Calculated properties

| Compound | Case | Method | Remark | Core-level Cu 2p3/2 binding energy (from the Fermi level, calibrated to one measured line) [eV] | Core-level Cu 2p3/2 binding-energy shift (relative to the substrate's own line) [eV] |
|---|---|---|---|---|---|
| clean (111) surface of copper | surface Cu atom (bonded to H and 9 Cu; level with the adsorbate-free surface's top heavy atom; one of 3 alike) beside reacted GeH4 (split into GeH3 (on Cu) and H (on Cu)), adsorbate coverage of 1.14 per nm² | RPBE ΔSCF on r²SCAN+rVV10 geometries | its lab check passed, but had no case like this; other products may be lower | 932.71 | -0.11 |